Simulation summary

When CePdGa6 [#123] is calculated with DFT (PBE) (remark: doubtful), the density of states within about 0.2 eV of the Fermi energy is 1.006 states/eV per atom and the DOS spin polarization near EF is 59.03 %. When LiAg2Pb [Fm-3m] is calculated with PBEsol+D3(BJ), the density of states within about 0.2 eV of the Fermi energy is 0.254 states/eV per atom and the Fermi-surface average of vF is 9.685 10⁵ m/s. We ran DFT-LDA on cubic Laves phase LaAl2 (pressure: 1.5 GPa) and found that its density of states within about 0.2 eV of the Fermi energy is 0.624 states/eV per atom. We ran DFT (PBEsol) on a 2D slab of HfPtS2Te2 (uniaxial ε = +0.75% along the shortest lattice translation) (remark: doubtful) and found that its density of states within about 0.2 eV of the Fermi energy is 0.285 states/eV per atom. When TiVO4 [#65] is calculated with BLYP, the density of states within about 0.2 eV of the Fermi energy is 0.524 states/eV per atom, the DOS spin polarization near EF is 99.95 % and the largest atomic spin magnetic moment is 0.974 μ_B. When Ru2IrNi [#187] is calculated with r2SCAN+rVV10, the density of states within about 0.2 eV of the Fermi energy is 0.983 states/eV per atom. When Sr2TiNbO6 [#123] is calculated with DFT (PBEsol), the density of states within about 0.2 eV of the Fermi energy is 0.189 states/eV per atom. When Hf2ZrTiN4 [#160] is calculated with DFT (PBE), the density of states within about 0.2 eV of the Fermi energy is 0.317 states/eV per atom. When Ti2SiGe [#47] is calculated with r2SCAN meta-GGA, the density of states within about 0.2 eV of the Fermi energy is 0.538 states/eV per atom. When TaCrAlC [#164] (pressure: 20 GPa) is calculated with DFT-LDA, the density of states within about 0.2 eV of the Fermi energy is 0.377 states/eV per atom. We ran DFT (PBEsol) on Mn2Fe3 [Fmmm] (-2.4% biaxial strain in the (001) plane) and found that its density of states within about 0.2 eV of the Fermi energy is 1.245 states/eV per atom, its DOS spin polarization near EF is 37.00 %, its largest atomic spin magnetic moment is 1.980 μ_B, its ΔE vs. the undeformed cell is 20.37 meV/atom and its mean biaxial stress (tension positive) is -13.64 GPa. We ran WC on AuAg3In [#160] ((0001) in-plane biaxial strain of -0.75%) (remark: doubtful) and found that its density of states within about 0.2 eV of the Fermi energy is 0.326 states/eV per atom. We ran r2SCAN meta-GGA on AgO [#131] (under biaxial strain of +1.5% in the (001) plane, other dimensions fixed) and found that its density of states within about 0.2 eV of the Fermi energy is 0.434 states/eV per atom, its Fermi-surface average of vF is 3.609 10⁵ m/s, its ΔE vs. the undeformed cell is 3.980 meV/atom and its mean biaxial stress (tension positive) is 3.183 GPa. When SnSi3Ge4 [#160] ((0001) in-plane biaxial strain of -0.75%) is calculated with DFT-LDA, the density of states within about 0.2 eV of the Fermi energy is 0.064 states/eV per atom, the ΔE vs. the undeformed cell is 1.329 meV/atom and the mean biaxial stress (tension positive) is -1.204 GPa. When PtMgPb [#74] is calculated with DFT-LDA, the density of states within about 0.2 eV of the Fermi energy is 0.341 states/eV per atom. We ran AM05 on La2NiLiSb4 [P-4m2] and found that its density of states within about 0.2 eV of the Fermi energy is 0.419 states/eV per atom.